Calculated properties

non-crystalline Al2O3 with an areal fluorine density of 7.2 atoms nm⁻², MoF6 adsorbed, 1.11 nm² supercell; rev-vdW-DF2//r2SCAN+rVV10 (remark: not checked against measurements; a lower, reacted state exists; includes a rearrangement of the surface; one patch of a glass that a learned potential made; the slab has a lower form); molecular E_ads, negative for exothermic adsorption -1.65 eV